Simulation summary

According to PBEsol on HSE06 geometries, a complex of a carbon substitutional on oxygen and an oxygen vacancy in HZO (space group Pc) (polar orthorhombic phase, Hf and Zr in alternate (001) planes, charge +1, spin 1/2, on the O site with 2 Hf and 2 Zr at a mean 2.19 Å and the O site with 2 Hf and 2 Zr at a mean 2.19 Å, about C1 symmetry, nucleus: Zr with 6 O at 2.06 to 2.28 Å and 1 C at 2.32 Å, 2.32 Å from the atom with the most spin) (remark: this charge is never the stable one; the isotropic part lacks core polarization) has an anisotropic component (A∥ − A_iso)/2 of the ⁹¹Zr hyperfine tensor of -7.31 MHz.
At the r2SCAN ΔSCF on r2SCAN+rVV10 geometries level, an O atom (in C2H3O2; bonded to C, and to Y of the surface) of reacted acetic acid (split into C2H3O2 (on Y) and H (on O)) on bare bixbyite Y2O3(111) (coverage 0.52 per nm²) (remark: not checked against measurements; other products may be lower) shows an O 1s core-electron binding energy shift (ΔCEBE) relative to O bound to C in an isolated AcOH molecule of -1.34 eV, a ΔBE_initial(O 1s) vs. O bonded to C in AcOH(g) of 0.28 eV and a screening term in ΔE_B(O 1s) relative to C-bound O in AcOH(g) of -1.62 eV.
At the HSE06 on r2SCAN geometries level, a Zn atom (bonded to 4 O; 2.40 Å from the defect) at interstitial H (charge -1; as a hydroxyl; nearest metals Zn at 2.4 Å, Zn at 2.4 Å, Zn at 2.5 Å, Zn at 2.5 Å and Ga at 2.6 Å) in a-InGaZnO4 (low density, 4.75 g/cc) (remark: such values missed their lab check; a learned potential made the glass; it may ionize in a larger cell; metals trap two of the electrons, and in HSE06 such forms are almost never as stable as charge +1) shows an electric quadrupole interaction constant C_Q(⁶⁷Zn) of 39.2 MHz.
At the harmonic transition-state theory on RPBE//rev-vdW-DF2 level, the reaction SiCl2F2* → SiCl2F* + F* on Si-terminated tetragonal WSi2(112) shows a log10 k_b (s⁻¹ per site, unit coverages) at 300 °C of -9.9 and a log10 of the fraction of gas-phase collisions with the surface that lead to reaction at 300 °C of -18.2.
According to HSE06 (relaxed in HSE06), interstitial O in non-crystalline In-Zn oxide of metal ratio In:Zn = 1:2 (at a site where it rests at charge 0 as a peroxide ion, with O bonded to Zn at 2.00 Å, Zn at 2.07 Å, In at 2.24 Å, and O bonded to In at 2.19 Å, In at 2.51 Å) (remark: a learned potential made the glass; not checked against measurements, and a related check on crystals missed; the RPA puts such levels lower in energy; one site in one model) has a (0/−2) defect level below the bottom of the conduction band of 0.77 eV.
According to PBEsol ΔSCF on r2SCAN+rVV10 geometries, a surface Ni atom (bonded to H and 5 Si, and to Si of the adsorbate; 0.2 Å above the adsorbate-free surface's top heavy atom) beside intact adsorbed SiH4 on bare NiSi(010), in the setting Pnma, whose b is the shortest axis (coverage 0.89 per nm²) (remark: its lab check passed, but had no case like this; the thin slab distorts; the surface is metastable, as it has a lower form; its calibration, in a metal, may not carry over; at best metastable, as a reacted form is lower) has a Ni 2p3/2 BE (vs. E_F, one-point calibration to experiment) of 853.21 eV.
According to HSE06, a titanium substitutional on silicon in Ge1 Si3 (space group P-4m2) (chemically ordered alloy, 2g lattice site, coordination shell of 2 Si and 2 Ge with mean radius 2.38 Å) (remark: a charge may not be stable; this method missed its lab check) has a most positive thermodynamically stable charge state of 0.00 e and a lowest stable charge state of -1 e.
At the r2SCAN ΔSCF level, an N atom (bonded to 1 N at 1.32 Å and 3 Ti at 1.93 to 2.00 Å; 2.5 Å from the defect's centre; 0.3 Å into the electrode from the electrode's outer plane) at interstitial O (2.3 Å into the electrode from the electrode's outer plane) in a stack of metal-insulator-metal stack of monoclinic (010) HfO2 with (001) TiN electrodes and an additional oxygen dose of 3.7 × 10¹⁴ atoms/cm² (remark: atoms' shifts narrowly missed their lab check; one small model of the interface; includes a wider rearrangement of the stack; atoms move off their sites) shows a N 1s core-level shift relative to the same atom in the defect-free structure of 0.63 eV.
At the r2SCAN molecular dynamics level, one impact of a neutral 14.3 eV Xe atom on bare Pt(111) surface (impact at 45° to the surface normal on a slab at 0 K, incoming line at perpendicular distances of 1.69 and 0.41 Å from two uppermost Pt atoms) (remark: one trajectory, not a mean) shows a final KE of the retained atoms (t = 308 fs) of 2.45 eV, a rise in the system's potential energy when the run ends at 308 fs of 2.17 eV and an energy transferred to the surrounding solid, modelled by damping, over the full 308 fs trajectory of 1.10 eV.
According to CCSD(T)//ωB97X-D3(BJ), the gas-phase dissociative ionization e⁻ + WCp → W⁺ + Cp + 2 e⁻ (remark: not checked against measurements; a large triples correction; a ground state's spin is unsure; a structure keeps a stray imaginary mode) has a 0 K thermochemical threshold energy of 11.07 eV.
At the r²SCAN level, an unsupported 1.42-nm-thick nanosheet with (100) faces, made of molybdenum (space group Im-3m) (thickness 9 ML, temperature 300 K, current direction [001], resolved by atomic-sphere weights) shows a ballistic conductance projected onto layer 1 from the top, normalized to the total of 23.3 %, a ballistic conductance projected onto layer 2 from the top, normalized to the total of 5.9 %, a ballistic conductance projected onto layer 3 from the top, normalized to the total of 10.5 %, a ballistic conductance projected onto layer 4 from the top, normalized to the total of 6.1 % and a ballistic conductance projected onto layer 5 from the top, normalized to the total of 8.4 %.
At the PBEsol + Landauer transport level, the fcc Cu Σ9 (221)[1-10] symmetrical tilt grain boundary containing Ag (replacing Cu, 1.3 solute atoms per nm²) (remark: the same calculation in r2SCAN missed its lab check on pure metals' clean boundaries) shows an excess specific resistance relative to the clean boundary of 0.006 fΩ m², a specific resistance of 0.251 fΩ m², a 1 − T̄ (T̄ = mean electron transmission probability) of 22.3 % and an area-normalized Landauer conductance of 0.8858 ×10¹⁵ S/m².
At the r2SCAN+rVV10 level, the band of the antisymmetric deformation of SiH3 bonded to O (2 modes per cell) at the reacting site after the step O-H* + SiH3(NiPr2) → O-SiH3* + HNiPr2 on α-cristobalite SiO2(101) with 4.9 single silanols per nm² (1.6 nm² cell) (remark: such values missed their lab check in r2SCAN+rVV10; the product may have lower forms) shows a harmonic wavenumber of the lowest mode in the band of 961 cm-1 and a harmonic vibrational frequency of the band's highest mode of 968 cm-1.
At the transition-state theory on r2SCAN+rVV10 level, the reaction Ru(C6H6)(chd) → C12H13Ru* + H* (by C-H scission; Ru(C6H6)(chd) = (benzene)(1,3-cyclohexadiene)ruthenium) on bare W(110) (1.13 nm² cell, gas at 10 Pa) (remark: this method missed its lab check on sticking probabilities) shows a common logarithm of the rate coefficient for the reverse process (per second) at 250 °C of -3.4 and a log10 of the reactive sticking probability at 250 °C of 0.0.
At the RPBE on r2SCAN+rVV10 geometries level, the Ru(0001)/w-AlN(0001)/Ru(0001) junction in short circuit (12 cation planes thick, hcp Ru strained to fit the film, abrupt single-domain model) (remark: the same calculation in r2SCAN+rVV10 missed its lab check; sensitive to the k-mesh; includes any change in the interface's bonding) shows a Φ_n(P away from electrode) − Φ_n(P toward electrode) of -0.19 eV.
At the PBE0-D3(BJ)//ωB97X-D3(BJ) level, the gas-phase dissociative electron attachment e⁻ + CH2FCF3 → CF3CHF⁻ + H (parent molecule: 1,1,1,2-tetrafluoroethane) (remark: not checked against measurements) shows a 0 K thermochemical threshold energy of 2.85 eV.
At the B2GP-PLYP-D3(BJ)//ωB97X-D3(BJ) level, the gas-phase dissociative ionization e⁻ + P(OEt) → P + OEt⁺ (rearranged) + 2 e⁻ (remark: not checked against measurements) shows a 0 K thermochemical threshold energy of 9.57 eV.
According to r2SCAN-D4//ωB97X-D3(BJ), an intermediate of the gas-phase reaction Hf(CH3O)(MeCp)2(CH3) + cyclo[NHSiH2NHSiH2] → Hf(NHSiH2NHSiH2OCH3)(MeCp)2(CH3) (singlet, with both the old and the new bonds; second reactant: a molecular model of a silazane ring of two Si; surface modeled: silicon nitride) (remark: not checked against measurements; a structure keeps a stray imaginary mode) has a relative enthalpy ΔH at 298 K (isolated reactants taken as zero) of -57.6 kJ mol⁻¹.
According to rev-vdW-DF2 on r2SCAN+rVV10 geometries, one Sc atom on a perfect, vacancy-free 1H-WSe2 ML sheet (freestanding) (remark: the same calculation in r2SCAN+rVV10 missed its lab check) has a binding energy at the most stable site, relative to the free atom (positive = bound) of 1.49 eV and an E_TS − E_free atom for penetration through the sheet of 0.13 eV.
According to HSE06, an antimony substitutional on aluminum in corundum (alumina) (charge -3, spin 1/2, about C1 symmetry, nucleus: O with 3 Al at 1.77 to 1.92 Å and 1 Sb at 2.12 Å, 2.12 Å from the atom with the most spin) (remark: this charge is never the stable one) has an atomic p spin population ρ_p (PAW sphere) of 0.025 electrons.
At the RPBE//rev-vdW-DF2 level, SiF3I* → SiF2I* + F* on Co/Si-terminated CoSi(100) (remark: the path may rise further; only an estimate, as no saddle converged) shows an activation energy (E_a) relative to the adsorbed reactant state of 1.04 eV and an apparent activation energy relative to the gas-phase reactant of 1.00 eV.
According to CCSD(T)//ωB97X-D3(BJ), Br⁻ formation via the gas-phase ion-pair process LuBr + e → Br⁻ + Lu⁺ + e (remark: not checked against measurements) has a 0 K thermochemical threshold energy of 6.88 eV.
According to r2SCAN with HSE06 band edges, Fe on Ba's site in tetragonal BaTiO3 (space group P4mm) (with the pure elements as reservoirs) (remark: the perfect host is probably unstable at 0 K; not checked against measurements) has a formation energy (E_F = E_g/2) of 4.67 eV and a favored charge state for the Fermi level at the gap center of 1 e.
According to r2SCAN+rVV10, a single Pt atom on unsupported monolayer hexagonal BN with one B vacancy at 6% equibiaxial tensile strain (at the highest point of the minimum-energy path through the sheet) has a distance of the atom from the monolayer mid-plane of 0.00 Å, an electrons lost by Pt according to Bader charge analysis of 0.83 e, a local magnetic moment on the Pt atom from Hirshfeld partitioning of 0.50 μB, a total spin magnetic moment of 1 μB, a shortest Pt-N distance of 1.91 Å and an energy required to deform the sheet of 0.43 eV.
At the ωB97M-V without VV10//ωB97X-D3(BJ) level, gaseous GaF2(NH2) (name: amidodifluorogallium) shows a dipole moment of 3.29 D.
According to r2SCAN+rVV10, the reaction HfCl4 → HfCl3* + Cl* on bare Ru(10-10) surface (0.92 nm² of surface per supercell) (remark: this method missed its lab check on barriers; r2SCAN+rVV10's magnetism here may be an artefact) has an activation energy from the adsorbed state of 0.27 eV and a transition-state energy relative to the separated reactants of -4.08 eV.
According to HSE06-D3(BJ)//r2SCAN+rVV10 with a ωB97M-V cluster correction, the etch step (*N)2(*NH)Si(SH) + HF(g) → (*N)2SiF(SH) + *NH2 (HF breaking the Si-N back bond (to *NH)) on β-Si3N4(0001) with 6.0 NH2 and 6.0 NH per nm² (1.50 nm² cell) (remark: not checked against measurements) has an E_ads = E(surface + reactant) − E(surface) − E(reactant) of -0.69 eV and an energy of reaction (infinitely separated reactants to product) of 1.42 eV.
At the HSE06 on r2SCAN+rVV10 geometries level, polar Pca2₁ Hf0.5Zr0.5O2 containing Ga on 6.25% of cation sites together with compensating O-site vacancies on 1.56% of O sites ((001) film, in-plane biaxial strain -3%, a single quasi-random Hf15Zr15Ga2O63 configuration, best (lowest) unconstrained path found for reversing P in 32 f.u.) (remark: not checked against measurements; the path passes a structure below both polar states) shows a barrier height for polarization switching of 31.8 meV per formula unit.
At the PBEsol ΔSCF on r2SCAN+rVV10 geometries level, a surface Si atom (bonded to 3 Si, and to I of the adsorbate; 0.5 Å below the adsorbate-free surface's top heavy atom) beside intact adsorbed SiI4 on bare Si(100), with buckled dimers (p(2×2)) (coverage 0.85 per nm²) (remark: its lab check passed, but had no case like this; at best metastable, as a reacted form is lower) shows a Si 2p3/2 core ionization energy (relative to the vacuum level of the surface with no adsorbate, calibrated using one experimental peak) of 104.86 eV and a Si 2p3/2 core-level shift with respect to the substrate line of 0.52 eV.
At the harmonic transition-state theory on RPBE//rev-vdW-DF2 level, CH3F(ad) → CH3(ad) + F(ad) on β-Mo2N(001) (Mo/N-terminated) shows a log10 of the forward rate constant in s⁻¹ at 200 °C of 3.3, a log10 of the forward rate constant in s⁻¹ at 300 °C of 4.7, a log10 of the forward rate constant in s⁻¹ at 400 °C of 5.7, a log10 k_b (s⁻¹ per site, unit coverages) at 300 °C of -10.4 and a log10 of the fraction of gas-phase collisions with the surface that lead to reaction at 300 °C of -11.0.
At the optB86b-vdW on r2SCAN geometries level, vacancy-mediated migration of silicon in copper dialuminide (space group I4/mcm) (Al sublattice, paired with V_Al, rich limits at the elemental references or the onset of spontaneous vacancy formation, other compounds not considered) (remark: the same calculation in r2SCAN missed its lab check; an upper bound; diffusion in real samples may be far faster) shows a Q with thermal equilibrium vacancies (Cu-rich limit) of 1.79 eV and a Q with thermal equilibrium vacancies (Al-rich limit) of 2.03 eV.
According to r²SCAN, an O atom (bonded to 2 Ga and 1 Zn; 3.08 Å from the defect) at interstitial H (charge -1; as H on metal; nearest metals Ga at 1.6 Å, Ga at 2.4 Å, Zn at 2.4 Å, Ga at 2.8 Å and Zn at 2.9 Å) in amorphous In-Ga-Zn oxide (In:Ga:Zn = 1:3:2) (remark: not checked against measurements; a learned potential made the glass; usually not the lowest form at this charge; includes a lasting rearrangement of the glass; without the cell's charged background, about 0.2 eV higher per unit of positive charge; with the core hole its sign may differ) has an initial-state contribution to the O 1s binding energy shift from the average over O atoms in the defect-free film of 0.04 eV and an initial-state O 1s core-level binding energy shift relative to the same atom in the defect-free structure of -0.53 eV.